compound	case	method	remark	result
amorphous InGaZnO4 of low density (5.24 g/cm³)	Ga atom (bonded to 4 O at 1.82 to 1.88 Å) (the higher in coupling of 2 such), defect-free, quenched sample 5	r²SCAN with semicore states	such values missed their lab check; a learned potential made the glass	⁷¹Ga NMR quadrupolar coupling parameter C_Q 15.0 MHz
amorphous In-Ga-Zn oxide (In:Ga:Zn = 1:4:1)	Ga atom (bonded to 4 O; 2.62 Å from the defect) at an O vacancy (charge +2; the missing O was bonded to 1 In and 2 Ga; nearest metals Ga at 2.6 Å, In at 2.7 Å, Ga at 3.1 Å, Ga at 3.3 Å and Zn at 3.4 Å)	r²SCAN	such values missed their lab check; a learned potential made the glass; includes a lasting rearrangement of the glass	⁷¹Ga NMR quadrupolar coupling parameter C_Q 18.0 MHz; electric field gradient asymmetry parameter 0.76
amorphous-phase Ga$_2$O$_3$	Ga atom (bonded to 4 O; 3.22 Å from the defect) at an O vacancy (charge 0; the missing O was bonded to 3 Ga; nearest metals Ga at 1.3 Å, Ga at 1.8 Å, Ga at 1.9 Å, Ga at 3.2 Å and Ga at 3.4 Å)	LAK on r²SCAN geometries	such values missed their lab check; a learned potential made the glass; includes a lasting rearrangement of the glass	⁷¹Ga NMR quadrupolar coupling parameter C_Q 16.8 MHz
amorphous phase of In-Ga-Zn-O with 1:2:1 cation stoichiometry	Ga atom (bonded to 4 O; 3.25 Å from the defect) at an O vacancy (charge 0; the missing O was bonded to 3 Ga; nearest metals Ga at 1.6 Å, Ga at 1.6 Å, Ga at 2.4 Å, Ga at 3.2 Å and Zn at 3.4 Å)	r²SCAN	such values missed their lab check; a learned potential made the glass	⁷¹Ga NMR quadrupolar coupling parameter C_Q -19.0 MHz; electric field gradient asymmetry parameter 0.47
a-In-Ga-O (cation ratio In:Ga = 1:1)	Ga atom (bonded to 5 O; 3.91 Å from the defect) at an O vacancy holding one H (charge +1; as H on metal; the missing O was bonded to 3 In; nearest metals In at 2.0 Å, In at 2.2 Å, In at 2.5 Å, Ga at 3.4 Å and In at 3.4 Å)	HSE06 on r²SCAN geometries	such values missed their lab check; a learned potential made the glass	⁷¹Ga NMR quadrupolar coupling parameter C_Q 22.0 MHz
a-In-Ga-O (cation ratio In:Ga = 2:1)	Ga atom (bonded to 4 O; to 5 O without the defect; 3.54 Å from the defect) at an O vacancy (charge +2; the missing O was bonded to 2 In and 1 Ga; nearest metals Ga at 1.8 Å, In at 2.5 Å, In at 2.6 Å, In at 2.9 Å and In at 3.4 Å)	r²SCAN	such values missed their lab check; a learned potential made the glass; includes a lasting rearrangement of the glass	⁷¹Ga NMR quadrupolar coupling parameter C_Q 18.4 MHz; electric field gradient asymmetry parameter 0.63
amorphous phase of In-Ga-Zn-O with 1:3:2 cation stoichiometry	Ga atom (neighbours O at 1.78, 1.83, 1.88 and 2.04 Å; nearest metal Ga at 2.85 Å; 3.0 Å from the defect) at an O vacancy (charge +2; the missing O was bonded to 1 In and 2 Ga; nearest metals Ga at 2.2 Å, In at 2.6 Å, Ga at 3.0 Å, Zn at 3.4 Å and In at 3.5 Å)	LAK on r²SCAN geometries	such values missed their lab check; a learned potential made the glass; includes a lasting rearrangement of the glass	⁷¹Ga NMR quadrupolar coupling parameter C_Q 31.8 MHz; electric field gradient asymmetry parameter 0.28
amorphous phase of In-Ga-Zn-O with 3:1:1 cation stoichiometry	Ga atom (bonded to 4 O at 1.81 to 1.95 Å), defect-free, melt-quenched sample 4	HSE06 on r²SCAN geometries	such values missed their lab check; a learned potential made the glass	⁷¹Ga NMR quadrupolar coupling parameter C_Q 34.1 MHz